Calculated properties

Task: estimate the GGA-PBEsol result for a (110) slab of ZnSe (zinc(II) selenide) (thickness ≈ 12 Å, O substituted for the outermost Se).
Answer: theoretical min. direct gap 0.430 eV

Task: estimate the HSE06 result for B₂Te₅ (I4/m).
Answer: theoretical min. direct gap 1.677 eV

Task: estimate the HSEsol result for Bi₂GeS₂Te₂ (R3m).
Answer: theoretical min. direct gap 1.282 eV

Task: estimate the LDA result for an isolated sheet of Bi₄GeSnTe₈ (C2/m) (2 layers thick).
Answer: theoretical min. direct gap 0.511 eV